Relaxed structures from a DFT study of CF2 adsorbed on α-cristobalite SiO2(101) with 4.9 Si-H per nm²

They can include metastable forms and reference structures, such as a clean host or a free molecule. Learned potentials proposed many of the starting structures, and made any amorphous part.

A slab (CF2H16O56Si32), relaxed in r2SCAN+rVV10 with the first 40 atoms held:
107
Lattice="12.8567 0 0 -2.0524 12.6918 0 0 0 25" pbc="T T F"
H 7.08 2.814 5
H 3.353 5.987 5
H -0.375 9.16 5
H 8.755 12.333 5
H 1.73 0.184 5.474
H 10.859 3.357 5.474
H 7.132 6.53 5.474
H 3.405 9.703 5.474
O 5.86 1.102 6.332
O 2.133 4.275 6.332
O 11.262 7.448 6.332
O 7.535 10.621 6.332
Si 6.589 2.542 6.355
Si 2.862 5.715 6.355
Si -0.866 8.888 6.355
Si 8.264 12.061 6.355
Si 2.254 0.294 6.843
O 9.267 0.518 6.773
Si 11.383 3.467 6.843
O 5.539 3.691 6.773
Si 7.656 6.64 6.843
O 1.812 6.864 6.773
Si 3.929 9.813 6.843
O 10.941 10.037 6.773
O 0 2.816 6.898
O 9.129 5.989 6.898
O 5.402 9.162 6.898
O 1.675 12.335 6.898
Si 5.232 0.017 7.345
O 2.383 1.84 7.29
Si 1.505 3.19 7.345
O 11.512 5.013 7.29
Si 10.634 6.363 7.345
O 7.785 8.186 7.29
Si 6.907 9.536 7.345
O 4.058 11.358 7.29
O 7.806 2.577 7.414
O 4.078 5.75 7.414
O 0.351 8.923 7.414
O 9.48 12.096 7.414
Si 9.104 1.719 7.844
Si 5.376 4.891 7.842
Si 1.649 8.064 7.844
Si 10.779 11.238 7.845
O 10.408 2.674 7.864
O 6.678 5.848 7.866
O 2.954 9.017 7.865
O -0.774 12.192 7.864
O 5.264 0.648 8.832
O 1.539 3.821 8.833
O 10.668 6.993 8.834
O 6.931 10.153 8.841
O 8.905 1.126 9.329
O 5.173 4.287 9.323
O 1.444 7.464 9.326
O 10.579 10.647 9.332
Si 4.707 0.382 10.323
O 0.229 2.118 10.323
Si 0.977 3.55 10.32
O 9.336 5.302 10.317
Si 10.102 6.725 10.319
Si 6.38 9.918 10.338
O 1.916 11.638 10.337
O 5.623 8.487 10.378
O 3.658 1.542 10.727
O -0.066 4.712 10.729
O 9.068 7.896 10.728
O 5.357 11.095 10.739
Si 9.519 1.294 10.816
Si 5.787 4.434 10.809
Si 2.046 7.626 10.816
Si -1.661 10.807 10.818
O 10.982 0.616 10.897
O 7.255 3.771 10.892
O 3.516 6.953 10.889
O -0.195 10.14 10.895
O 9.68 2.852 11.221
O 5.94 5.996 11.215
O 2.207 9.178 11.226
O -1.517 12.361 11.241
Si 12.49 1.009 11.342
Si 8.761 4.179 11.332
Si 5.025 7.323 11.318
Si 1.315 10.523 11.347
O 5.914 0.436 11.395
O 2.181 3.584 11.399
O 11.3 6.744 11.403
O 7.593 9.938 11.407
O 8.526 0.556 11.847
Si 3.492 2.729 11.824
O 4.796 3.689 11.836
Si -0.237 5.899 11.825
O 1.057 6.868 11.836
Si 8.908 9.086 11.821
O 10.209 10.044 11.842
Si 5.174 12.282 11.837
H 12.527 1.521 12.72
H 8.794 4.688 12.712
H 1.353 11.022 12.729
C 5.081 7.871 13.137
H 3.31 2.187 13.173
H -0.418 5.355 13.174
H 8.722 8.537 13.17
H 4.988 11.764 13.191
F 4.686 9.187 13.26
H 6.058 7.784 13.629
F 4.193 7.113 13.865

A slab (CF2H16O56Si32), relaxed in r2SCAN+rVV10 with the first 40 atoms held:
107
Lattice="12.8567 0 0 -2.0524 12.6918 0 0 0 25" pbc="T T F"
H 7.08 2.814 5
H 3.353 5.987 5
H -0.375 9.16 5
H 8.755 12.333 5
H 1.73 0.184 5.474
H 10.859 3.357 5.474
H 7.132 6.53 5.474
H 3.405 9.703 5.474
O 5.86 1.102 6.332
O 2.133 4.275 6.332
O 11.262 7.448 6.332
O 7.535 10.621 6.332
Si 6.589 2.542 6.355
Si 2.862 5.715 6.355
Si -0.866 8.888 6.355
Si 8.264 12.061 6.355
Si 2.254 0.294 6.843
O 9.267 0.518 6.773
Si 11.383 3.467 6.843
O 5.539 3.691 6.773
Si 7.656 6.64 6.843
O 1.812 6.864 6.773
Si 3.929 9.813 6.843
O 10.941 10.037 6.773
O 0 2.816 6.898
O 9.129 5.989 6.898
O 5.402 9.162 6.898
O 1.675 12.335 6.898
Si 5.232 0.017 7.345
O 2.383 1.84 7.29
Si 1.505 3.19 7.345
O 11.512 5.013 7.29
Si 10.634 6.363 7.345
O 7.785 8.186 7.29
Si 6.907 9.536 7.345
O 4.058 11.358 7.29
O 7.806 2.577 7.414
O 4.078 5.75 7.414
O 0.351 8.923 7.414
O 9.48 12.096 7.414
Si 9.103 1.719 7.845
Si 5.376 4.892 7.845
Si 1.649 8.065 7.844
Si 10.778 11.238 7.846
O 10.408 2.672 7.866
O 6.68 5.846 7.865
O 2.953 9.019 7.865
O -0.773 12.191 7.864
O 5.264 0.641 8.836
O 1.544 3.825 8.831
O 10.669 6.985 8.837
O 6.941 10.162 8.835
O 8.891 1.128 9.331
O 5.172 4.297 9.33
O 1.445 7.471 9.329
O 10.576 10.651 9.335
Si 4.715 0.362 10.326
O 0.257 2.084 10.29
Si 0.983 3.527 10.313
O 9.362 5.264 10.315
Si 10.107 6.699 10.32
O 5.632 8.441 10.312
Si 6.381 9.873 10.319
O 1.926 11.616 10.338
O 3.67 1.516 10.748
O -0.071 4.674 10.738
O 9.062 7.856 10.735
O 5.335 11.029 10.739
Si 9.52 1.272 10.812
Si 5.781 4.446 10.819
Si 2.052 7.613 10.819
Si -1.674 10.796 10.826
O 10.993 0.622 10.861
O 7.248 3.777 10.895
O 3.522 6.949 10.894
O -0.203 10.133 10.895
Si 12.495 1.006 11.336
O 9.647 2.818 11.264
Si 8.755 4.167 11.342
O 5.929 5.997 11.251
Si 5.03 7.341 11.337
O 2.195 9.163 11.259
Si 1.305 10.512 11.35
O -1.529 12.343 11.272
O 5.933 0.405 11.39
O 2.184 3.563 11.396
O 11.31 6.724 11.4
O 7.585 9.9 11.397
O 8.554 0.476 11.838
Si 3.496 2.716 11.829
O 4.795 3.679 11.839
Si -0.233 5.872 11.823
O 1.067 6.835 11.832
Si 8.899 9.05 11.824
O 10.199 10.011 11.836
Si 5.18 12.229 11.819
H 12.537 1.575 12.688
H 8.789 4.693 12.715
H 5.067 7.865 12.711
H 1.338 11.025 12.727
H 3.312 2.183 13.183
H -0.413 5.337 13.177
H 8.717 8.506 13.173
H 4.993 11.702 13.176
C 8.429 12.391 14.011
F 7.857 11.227 14.162
F 9.761 0.515 14.729

A slab (CF2H16O56Si32), relaxed in r2SCAN+rVV10 with the first 40 atoms held:
107
Lattice="12.8567 0 0 -2.0524 12.6918 0 0 0 25" pbc="T T F"
H 7.08 2.814 5
H 3.353 5.987 5
H -0.375 9.16 5
H 8.755 12.333 5
H 1.73 0.184 5.474
H 10.859 3.357 5.474
H 7.132 6.53 5.474
H 3.405 9.703 5.474
O 5.86 1.102 6.332
O 2.133 4.275 6.332
O 11.262 7.448 6.332
O 7.535 10.621 6.332
Si 6.589 2.542 6.355
Si 2.862 5.715 6.355
Si -0.866 8.888 6.355
Si 8.264 12.061 6.355
Si 2.254 0.294 6.843
O 9.267 0.518 6.773
Si 11.383 3.467 6.843
O 5.539 3.691 6.773
Si 7.656 6.64 6.843
O 1.812 6.864 6.773
Si 3.929 9.813 6.843
O 10.941 10.037 6.773
O 0 2.816 6.898
O 9.129 5.989 6.898
O 5.402 9.162 6.898
O 1.675 12.335 6.898
Si 5.232 0.017 7.345
O 2.383 1.84 7.29
Si 1.505 3.19 7.345
O 11.512 5.013 7.29
Si 10.634 6.363 7.345
O 7.785 8.186 7.29
Si 6.907 9.536 7.345
O 4.058 11.358 7.29
O 7.806 2.577 7.414
O 4.078 5.75 7.414
O 0.351 8.923 7.414
O 9.48 12.096 7.414
Si 9.104 1.719 7.846
Si 5.376 4.892 7.844
Si 1.649 8.065 7.844
Si 10.778 11.239 7.846
O 10.407 2.673 7.865
O 6.68 5.846 7.865
O 2.953 9.018 7.865
O -0.772 12.19 7.865
O 5.262 0.635 8.839
O 1.544 3.826 8.831
O 10.674 6.984 8.837
O 6.938 10.16 8.836
O 8.897 1.129 9.332
O 5.169 4.298 9.329
O 1.44 7.471 9.328
O 10.573 10.658 9.338
Si 4.699 0.362 10.325
O 0.232 2.088 10.269
Si 0.968 3.526 10.307
O 9.335 5.277 10.308
Si 10.1 6.701 10.315
O 5.606 8.452 10.308
Si 6.363 9.88 10.316
O 1.894 11.622 10.332
O 3.659 1.526 10.734
O -0.082 4.681 10.727
O 9.065 7.873 10.716
O 5.329 11.046 10.732
Si 9.506 1.282 10.822
Si 5.767 4.453 10.822
Si 2.037 7.618 10.822
Si -1.688 10.814 10.832
O 10.977 0.629 10.894
O 7.232 3.782 10.91
O 3.506 6.953 10.907
O -0.225 10.137 10.921
O 5.917 6.007 11.246
Si 12.484 1.025 11.341
O 9.641 2.835 11.254
Si 8.742 4.177 11.341
Si 5.016 7.348 11.338
O 2.178 9.169 11.257
O -1.539 12.359 11.278
O 5.903 0.393 11.404
O 2.159 3.554 11.4
O 11.291 6.718 11.407
O 7.562 9.893 11.402
Si 1.29 10.519 11.354
O 8.52 0.508 11.837
Si 3.481 2.717 11.824
O 4.771 3.693 11.837
Si -0.245 5.87 11.821
O 1.047 6.842 11.831
Si 8.884 9.052 11.812
O 10.167 10.042 11.843
Si 5.167 12.238 11.825
H 12.559 1.625 12.677
H 8.787 4.707 12.712
H 5.063 7.873 12.712
H 1.338 11.035 12.73
H 3.305 2.175 13.175
H -0.419 5.327 13.172
H 8.716 8.502 13.162
H 4.989 11.695 13.175
C 9.223 11.927 13.955
F 8.086 11.303 14.104
F 10.043 11.317 14.764

A slab (CF2H16O56Si32), relaxed in r2SCAN+rVV10 with the first 40 atoms held:
107
Lattice="12.8567 0 0 -2.0524 12.6918 0 0 0 25" pbc="T T F"
H 7.08 2.814 5
H 3.353 5.987 5
H -0.375 9.16 5
H 8.755 12.333 5
H 1.73 0.184 5.474
H 10.859 3.357 5.474
H 7.132 6.53 5.474
H 3.405 9.703 5.474
O 5.86 1.102 6.332
O 2.133 4.275 6.332
O 11.262 7.448 6.332
O 7.535 10.621 6.332
Si 6.589 2.542 6.355
Si 2.862 5.715 6.355
Si -0.866 8.888 6.355
Si 8.264 12.061 6.355
Si 2.254 0.294 6.843
O 9.267 0.518 6.773
Si 11.383 3.467 6.843
O 5.539 3.691 6.773
Si 7.656 6.64 6.843
O 1.812 6.864 6.773
Si 3.929 9.813 6.843
O 10.941 10.037 6.773
O 0 2.816 6.898
O 9.129 5.989 6.898
O 5.402 9.162 6.898
O 1.675 12.335 6.898
Si 5.232 0.017 7.345
O 2.383 1.84 7.29
Si 1.505 3.19 7.345
O 11.512 5.013 7.29
Si 10.634 6.363 7.345
O 7.785 8.186 7.29
Si 6.907 9.536 7.345
O 4.058 11.358 7.29
O 7.806 2.577 7.414
O 4.078 5.75 7.414
O 0.351 8.923 7.414
O 9.48 12.096 7.414
Si 9.104 1.719 7.845
Si 5.376 4.892 7.846
Si 1.649 8.065 7.845
Si 10.778 11.238 7.845
O 10.408 2.673 7.865
O 6.681 5.846 7.865
O 2.953 9.018 7.865
O -0.774 12.191 7.865
O 5.266 0.64 8.836
O 1.534 3.819 8.833
O 10.665 6.99 8.835
O 6.946 10.17 8.832
O 8.9 1.125 9.33
O 5.173 4.303 9.333
O 1.445 7.473 9.333
O 10.574 10.644 9.329
Si 4.702 0.365 10.322
O 0.226 2.107 10.32
Si 0.977 3.538 10.319
O 9.369 5.28 10.334
Si 10.111 6.715 10.323
O 5.636 8.448 10.291
Si 6.379 9.884 10.313
O 1.899 11.625 10.324
O 3.665 1.529 10.734
O -0.066 4.699 10.734
O 9.067 7.873 10.739
O 5.332 11.038 10.732
Si 9.507 1.274 10.82
Si 5.779 4.453 10.824
Si 2.056 7.625 10.822
Si -1.677 10.799 10.82
O 10.975 0.609 10.897
O 7.249 3.79 10.899
O 3.527 6.966 10.901
O -0.211 10.128 10.901
O -1.526 12.351 11.247
Si 12.483 1.002 11.342
O 9.652 2.826 11.252
Si 8.758 4.173 11.348
O 5.927 6.006 11.256
Si 5.04 7.357 11.331
O 2.192 9.175 11.257
Si 1.296 10.522 11.345
O 5.906 0.39 11.401
O 2.185 3.569 11.389
O 11.325 6.756 11.392
O 7.575 9.908 11.4
O 8.52 0.503 11.835
Si 3.493 2.72 11.829
O 4.793 3.684 11.842
Si -0.232 5.89 11.824
O 1.083 6.841 11.848
Si 8.894 9.066 11.826
O 10.188 10.036 11.838
Si 5.168 12.231 11.823
H 12.521 1.519 12.718
H 8.794 4.685 12.726
H 5.093 7.905 12.694
H 1.333 11.04 12.721
H 3.311 2.168 13.174
H -0.429 5.357 13.174
H 8.714 8.528 13.178
H 4.989 11.689 13.173
F 3.631 5.907 13.926
C 2.495 5.347 14.246
F 1.873 6.248 14.954

A slab (CF2H16O56Si32), relaxed in r2SCAN+rVV10 with the first 40 atoms held:
107
Lattice="12.8567 0 0 -2.0524 12.6918 0 0 0 25" pbc="T T F"
H 7.08 2.814 5
H 3.353 5.987 5
H -0.375 9.16 5
H 8.755 12.333 5
H 1.73 0.184 5.474
H 10.859 3.357 5.474
H 7.132 6.53 5.474
H 3.405 9.703 5.474
O 5.86 1.102 6.332
O 2.133 4.275 6.332
O 11.262 7.448 6.332
O 7.535 10.621 6.332
Si 6.589 2.542 6.355
Si 2.862 5.715 6.355
Si -0.866 8.888 6.355
Si 8.264 12.061 6.355
Si 2.254 0.294 6.843
O 9.267 0.518 6.773
Si 11.383 3.467 6.843
O 5.539 3.691 6.773
Si 7.656 6.64 6.843
O 1.812 6.864 6.773
Si 3.929 9.813 6.843
O 10.941 10.037 6.773
O 0 2.816 6.898
O 9.129 5.989 6.898
O 5.402 9.162 6.898
O 1.675 12.335 6.898
Si 5.232 0.017 7.345
O 2.383 1.84 7.29
Si 1.505 3.19 7.345
O 11.512 5.013 7.29
Si 10.634 6.363 7.345
O 7.785 8.186 7.29
Si 6.907 9.536 7.345
O 4.058 11.358 7.29
O 7.806 2.577 7.414
O 4.078 5.75 7.414
O 0.351 8.923 7.414
O 9.48 12.096 7.414
Si 9.104 1.718 7.846
Si 5.376 4.891 7.845
Si 1.647 8.066 7.841
Si 10.779 11.238 7.844
O 10.408 2.673 7.865
O 6.678 5.849 7.866
O 2.955 9.016 7.867
O -0.774 12.192 7.864
O 5.27 0.646 8.834
O 1.543 3.82 8.833
O 10.667 6.991 8.835
O 6.934 10.153 8.84
O 8.907 1.122 9.331
O 5.179 4.295 9.33
O 1.422 7.474 9.323
O 10.583 10.641 9.328
Si 4.727 0.358 10.325
O 0.251 2.096 10.313
Si 0.992 3.531 10.321
O 9.372 5.28 10.328
Si 10.12 6.713 10.326
Si 6.418 9.892 10.344
O 1.958 11.602 10.326
O 5.672 8.457 10.39
O -0.056 4.682 10.745
Si 9.531 1.276 10.815
O 3.666 1.496 10.751
Si 5.795 4.426 10.819
O 3.525 6.938 10.819
Si 2.053 7.605 10.801
O 9.082 7.872 10.752
Si -1.644 10.79 10.809
O 5.363 11.038 10.767
O 10.997 0.605 10.881
O 7.268 3.774 10.884
O -0.171 10.128 10.864
O 9.679 2.829 11.239
O -1.5 12.343 11.237
Si 12.505 0.991 11.333
Si 8.774 4.168 11.341
O 5.93 5.981 11.256
Si 5.018 7.309 11.313
O 2.223 9.15 11.254
Si 1.331 10.503 11.335
O 5.94 0.406 11.393
O 2.202 3.56 11.392
O 11.334 6.74 11.393
O 7.644 9.945 11.39
O 8.55 0.513 11.844
Si 3.505 2.701 11.831
O 4.816 3.648 11.833
Si -0.219 5.88 11.83
O 1.091 6.833 11.834
Si 8.936 9.071 11.842
O 10.249 10.018 11.84
Si 5.195 12.249 11.837
H 12.538 1.506 12.709
H 8.801 4.675 12.72
H 1.357 11.013 12.714
C 4.919 7.911 13.11
H 3.315 2.173 13.185
H -0.406 5.351 13.183
H 8.766 8.548 13.196
H 5 11.722 13.193
H 4.313 8.809 13.277
F 6.184 8.183 13.591
F 4.391 6.913 13.895

A slab (CF2H16O56Si32), relaxed in r2SCAN+rVV10 with the first 40 atoms held:
107
Lattice="12.8567 0 0 -2.0524 12.6918 0 0 0 25" pbc="T T F"
H 7.08 2.814 5
H 3.353 5.987 5
H -0.375 9.16 5
H 8.755 12.333 5
H 1.73 0.184 5.474
H 10.859 3.357 5.474
H 7.132 6.53 5.474
H 3.405 9.703 5.474
O 5.86 1.102 6.332
O 2.133 4.275 6.332
O 11.262 7.448 6.332
O 7.535 10.621 6.332
Si 6.589 2.542 6.355
Si 2.862 5.715 6.355
Si -0.866 8.888 6.355
Si 8.264 12.061 6.355
Si 2.254 0.294 6.843
O 9.267 0.518 6.773
Si 11.383 3.467 6.843
O 5.539 3.691 6.773
Si 7.656 6.64 6.843
O 1.812 6.864 6.773
Si 3.929 9.813 6.843
O 10.941 10.037 6.773
O 0 2.816 6.898
O 9.129 5.989 6.898
O 5.402 9.162 6.898
O 1.675 12.335 6.898
Si 5.232 0.017 7.345
O 2.383 1.84 7.29
Si 1.505 3.19 7.345
O 11.512 5.013 7.29
Si 10.634 6.363 7.345
O 7.785 8.186 7.29
Si 6.907 9.536 7.345
O 4.058 11.358 7.29
O 7.806 2.577 7.414
O 4.078 5.75 7.414
O 0.351 8.923 7.414
O 9.48 12.096 7.414
Si 9.104 1.719 7.845
Si 5.376 4.892 7.846
Si 1.649 8.065 7.846
Si 10.778 11.238 7.844
O 10.408 2.673 7.865
O 6.681 5.846 7.865
O 2.953 9.018 7.865
O -0.774 12.191 7.865
O 5.264 0.639 8.837
O 1.537 3.819 8.833
O 10.663 6.988 8.835
O 6.946 10.173 8.831
O 8.898 1.125 9.329
O 5.171 4.304 9.333
O 1.446 7.473 9.334
O 10.572 10.645 9.329
Si 4.694 0.373 10.322
O 0.209 2.111 10.309
Si 0.968 3.538 10.315
O 9.354 5.284 10.334
Si 10.103 6.716 10.322
O 5.625 8.453 10.281
Si 6.371 9.887 10.309
O 1.884 11.636 10.327
O 3.665 1.547 10.725
O -0.072 4.706 10.721
O 9.062 7.879 10.734
O 5.326 11.044 10.725
Si 9.499 1.278 10.821
Si 5.77 4.459 10.827
Si 2.051 7.628 10.824
Si -1.684 10.803 10.82
O 10.966 0.61 10.904
O 7.238 3.791 10.909
O 3.521 6.97 10.911
O -0.219 10.131 10.908
O 9.643 2.83 11.25
O -1.533 12.356 11.243
Si 12.476 1.007 11.338
Si 8.748 4.176 11.349
O 5.924 6.013 11.25
Si 5.037 7.365 11.328
O 2.185 9.181 11.254
Si 1.289 10.527 11.347
O 5.896 0.392 11.403
O 2.165 3.563 11.396
O 11.314 6.754 11.394
O 7.563 9.907 11.401
O 8.509 0.508 11.835
Si 3.483 2.726 11.833
O 4.776 3.702 11.845
Si -0.238 5.891 11.816
O 1.074 6.845 11.847
Si 8.886 9.07 11.824
O 10.177 10.044 11.838
Si 5.159 12.234 11.82
H 12.522 1.528 12.712
H 8.791 4.688 12.727
H 5.104 7.92 12.687
H 1.33 11.041 12.724
H 3.31 2.153 13.169
H -0.429 5.345 13.163
H 8.709 8.528 13.175
H 4.982 11.687 13.169
F 3.568 6.103 14.006
C 2.642 5.211 14.229
F 1.795 5.807 15.019

A slab (CF2H16O56Si32), relaxed in r2SCAN+rVV10 with the first 40 atoms held:
107
Lattice="12.8567 0 0 -2.0524 12.6918 0 0 0 25" pbc="T T F"
H 7.08 2.814 5
H 3.353 5.987 5
H -0.375 9.16 5
H 8.755 12.333 5
H 1.73 0.184 5.474
H 10.859 3.357 5.474
H 7.132 6.53 5.474
H 3.405 9.703 5.474
O 5.86 1.102 6.332
O 2.133 4.275 6.332
O 11.262 7.448 6.332
O 7.535 10.621 6.332
Si 6.589 2.542 6.355
Si 2.862 5.715 6.355
Si -0.866 8.888 6.355
Si 8.264 12.061 6.355
Si 2.254 0.294 6.843
O 9.267 0.518 6.773
Si 11.383 3.467 6.843
O 5.539 3.691 6.773
Si 7.656 6.64 6.843
O 1.812 6.864 6.773
Si 3.929 9.813 6.843
O 10.941 10.037 6.773
O 0 2.816 6.898
O 9.129 5.989 6.898
O 5.402 9.162 6.898
O 1.675 12.335 6.898
Si 5.232 0.017 7.345
O 2.383 1.84 7.29
Si 1.505 3.19 7.345
O 11.512 5.013 7.29
Si 10.634 6.363 7.345
O 7.785 8.186 7.29
Si 6.907 9.536 7.345
O 4.058 11.358 7.29
O 7.806 2.577 7.414
O 4.078 5.75 7.414
O 0.351 8.923 7.414
O 9.48 12.096 7.414
Si 9.104 1.719 7.845
Si 5.377 4.892 7.845
Si 1.649 8.065 7.844
Si 10.778 11.238 7.844
O 10.408 2.672 7.865
O 6.68 5.847 7.865
O 2.953 9.019 7.865
O -0.774 12.192 7.865
O 5.265 0.641 8.836
O 1.536 3.816 8.835
O 10.668 6.992 8.834
O 6.938 10.163 8.835
O 8.899 1.124 9.329
O 5.18 4.293 9.329
O 1.444 7.472 9.33
O 10.574 10.645 9.329
Si 4.697 0.372 10.32
O 0.212 2.116 10.322
Si 0.964 3.547 10.318
O 9.34 5.291 10.31
Si 10.094 6.719 10.316
O 5.603 8.472 10.32
Si 6.367 9.896 10.319
O 1.888 11.636 10.325
O 3.657 1.541 10.722
O -0.073 4.713 10.726
O 9.057 7.888 10.722
O 5.335 11.069 10.725
Si 9.503 1.287 10.819
Si 5.786 4.463 10.818
Si 2.044 7.63 10.822
Si -1.682 10.803 10.82
O 10.967 0.611 10.905
O 7.247 3.79 10.917
O 3.509 6.959 10.91
O -0.216 10.133 10.907
O 9.658 2.841 11.234
O 5.923 6.019 11.227
O 2.194 9.184 11.244
O -1.532 12.357 11.243
Si 12.475 1.006 11.342
Si 8.76 4.186 11.347
Si 5.02 7.358 11.341
Si 1.294 10.526 11.345
O 5.894 0.405 11.406
O 2.165 3.575 11.402
O 11.292 6.745 11.402
O 7.566 9.917 11.404
O 8.507 0.533 11.84
Si 3.483 2.728 11.814
O 4.779 3.703 11.833
Si -0.246 5.9 11.822
O 1.049 6.87 11.838
Si 8.886 9.071 11.821
O 10.18 10.043 11.837
Si 5.163 12.253 11.823
H 12.518 1.521 12.719
H 8.828 4.704 12.719
H 5.069 7.866 12.72
H 1.336 11.04 12.722
H 3.316 2.19 13.168
H -0.423 5.353 13.17
H 8.709 8.523 13.169
H 4.985 11.704 13.171
C 5.931 4.497 14.225
F 4.861 5.205 14.477
F 5.689 3.333 14.765

A slab (CF2H16O56Si32), relaxed in r2SCAN+rVV10 with the first 40 atoms held:
107
Lattice="12.8567 0 0 -2.0524 12.6918 0 0 0 25" pbc="T T F"
H 7.08 2.814 5
H 3.353 5.987 5
H -0.375 9.16 5
H 8.755 12.333 5
H 1.73 0.184 5.474
H 10.859 3.357 5.474
H 7.132 6.53 5.474
H 3.405 9.703 5.474
O 5.86 1.102 6.332
O 2.133 4.275 6.332
O 11.262 7.448 6.332
O 7.535 10.621 6.332
Si 6.589 2.542 6.355
Si 2.862 5.715 6.355
Si -0.866 8.888 6.355
Si 8.264 12.061 6.355
Si 2.254 0.294 6.843
O 9.267 0.518 6.773
Si 11.383 3.467 6.843
O 5.539 3.691 6.773
Si 7.656 6.64 6.843
O 1.812 6.864 6.773
Si 3.929 9.813 6.843
O 10.941 10.037 6.773
O 0 2.816 6.898
O 9.129 5.989 6.898
O 5.402 9.162 6.898
O 1.675 12.335 6.898
Si 5.232 0.017 7.345
O 2.383 1.84 7.29
Si 1.505 3.19 7.345
O 11.512 5.013 7.29
Si 10.634 6.363 7.345
O 7.785 8.186 7.29
Si 6.907 9.536 7.345
O 4.058 11.358 7.29
O 7.806 2.577 7.414
O 4.078 5.75 7.414
O 0.351 8.923 7.414
O 9.48 12.096 7.414
Si 9.104 1.719 7.844
Si 5.376 4.892 7.844
Si 1.649 8.065 7.844
Si 10.778 11.238 7.845
O 10.408 2.673 7.865
O 6.68 5.846 7.865
O 2.953 9.019 7.865
O -0.774 12.191 7.865
O 5.262 0.637 8.838
O 1.539 3.821 8.834
O 10.675 6.986 8.835
O 6.94 10.157 8.839
O 8.9 1.126 9.328
O 5.17 4.298 9.329
O 1.443 7.472 9.329
O 10.57 10.652 9.334
Si 4.687 0.367 10.321
O 0.211 2.11 10.296
Si 0.962 3.543 10.313
O 9.324 5.297 10.313
Si 10.092 6.72 10.313
O 5.601 8.464 10.32
Si 6.365 9.889 10.322
O 1.873 11.633 10.322
O 3.652 1.539 10.724
O -0.08 4.705 10.723
O 9.064 7.901 10.697
O 5.334 11.063 10.725
Si 9.495 1.293 10.821
Si 5.766 4.458 10.822
Si 2.037 7.628 10.823
Si -1.694 10.807 10.829
O 10.961 0.623 10.918
O 7.231 3.787 10.914
O 3.503 6.96 10.915
O -0.23 10.135 10.922
O 9.646 2.848 11.236
O 5.915 6.013 11.242
O 2.181 9.182 11.247
Si 12.474 1.021 11.339
Si 8.742 4.188 11.34
Si 5.015 7.355 11.346
Si 1.284 10.526 11.349
O -1.549 12.359 11.263
O 5.882 0.389 11.409
O 2.155 3.564 11.405
O 11.283 6.735 11.407
O 7.557 9.906 11.416
O 8.493 0.539 11.835
Si 3.478 2.724 11.821
O 4.768 3.7 11.836
Si -0.252 5.892 11.821
O 1.04 6.865 11.835
Si 8.878 9.057 11.824
O 10.161 10.051 11.846
Si 5.157 12.247 11.824
H 12.535 1.563 12.704
H 8.793 4.704 12.716
H 5.064 7.87 12.722
H 1.333 11.044 12.724
H 3.304 2.175 13.17
H -0.426 5.343 13.169
H 8.715 8.463 13.151
H 4.991 11.699 13.173
F 8.57 12.368 13.869
C 9.161 11.304 14.341
F 10.396 11.676 14.543

A slab (CF2H16O56Si32), relaxed in r2SCAN+rVV10 with the first 40 atoms held:
107
Lattice="12.8567 0 0 -2.0524 12.6918 0 0 0 25" pbc="T T F"
H 7.08 2.814 5
H 3.353 5.987 5
H -0.375 9.16 5
H 8.755 12.333 5
H 1.73 0.184 5.474
H 10.859 3.357 5.474
H 7.132 6.53 5.474
H 3.405 9.703 5.474
O 5.86 1.102 6.332
O 2.133 4.275 6.332
O 11.262 7.448 6.332
O 7.535 10.621 6.332
Si 6.589 2.542 6.355
Si 2.862 5.715 6.355
Si -0.866 8.888 6.355
Si 8.264 12.061 6.355
Si 2.254 0.294 6.843
O 9.267 0.518 6.773
Si 11.383 3.467 6.843
O 5.539 3.691 6.773
Si 7.656 6.64 6.843
O 1.812 6.864 6.773
Si 3.929 9.813 6.843
O 10.941 10.037 6.773
O 0 2.816 6.898
O 9.129 5.989 6.898
O 5.402 9.162 6.898
O 1.675 12.335 6.898
Si 5.232 0.017 7.345
O 2.383 1.84 7.29
Si 1.505 3.19 7.345
O 11.512 5.013 7.29
Si 10.634 6.363 7.345
O 7.785 8.186 7.29
Si 6.907 9.536 7.345
O 4.058 11.358 7.29
O 7.806 2.577 7.414
O 4.078 5.75 7.414
O 0.351 8.923 7.414
O 9.48 12.096 7.414
Si 9.104 1.718 7.847
Si 5.375 4.891 7.844
Si 1.65 8.066 7.844
Si 10.778 11.238 7.845
O 10.408 2.674 7.865
O 6.68 5.845 7.865
O 2.954 9.019 7.865
O -0.774 12.192 7.864
O 5.268 0.647 8.834
O 1.533 3.82 8.832
O 10.664 6.986 8.838
O 6.944 10.165 8.834
O 8.907 1.123 9.331
O 5.158 4.3 9.327
O 1.452 7.474 9.333
O 10.579 10.643 9.33
Si 4.71 0.374 10.322
Si 0.996 3.544 10.326
Si 10.106 6.718 10.327
O 5.653 8.449 10.324
Si 6.387 9.889 10.321
O 1.902 11.636 10.318
O 0.243 2.117 10.35
O 9.379 5.281 10.356
O 3.671 1.534 10.741
O -0.046 4.711 10.737
O 9.067 7.879 10.741
O 5.336 11.04 10.734
Si 9.516 1.277 10.822
O 7.258 3.775 10.843
Si 5.792 4.443 10.807
Si 2.08 7.64 10.813
Si -1.665 10.8 10.818
O 10.987 0.616 10.896
O 3.54 6.965 10.893
O -0.198 10.128 10.896
O 5.945 5.995 11.238
O 2.219 9.191 11.239
O -1.516 12.352 11.244
O 9.653 2.827 11.255
Si 5.053 7.341 11.34
Si 1.309 10.528 11.338
O 5.915 0.396 11.398
Si 12.492 1.003 11.359
O 2.218 3.598 11.376
Si 8.749 4.165 11.351
O 11.327 6.772 11.394
O 7.592 9.929 11.398
O 8.531 0.5 11.836
Si 3.51 2.732 11.828
O 4.822 3.678 11.843
Si -0.209 5.928 11.784
O 1.089 6.88 11.843
Si 8.902 9.077 11.827
O 10.207 10.033 11.84
Si 5.175 12.236 11.824
H 12.525 1.5 12.741
H 8.711 4.671 12.727
H 5.09 7.851 12.719
H 1.345 11.039 12.716
H 3.309 2.197 13.178
H 8.718 8.539 13.179
H 4.99 11.696 13.175
F 11.277 4.409 13.51
C -0.465 5.226 13.526
F 0.602 4.432 13.88
H -0.61 5.952 14.334
